Computed values

PBEsol+SOC predicts that GaAlAsP (space group Pmm2, orthorhombic) has a calculated smallest direct gap of 1.273 eV.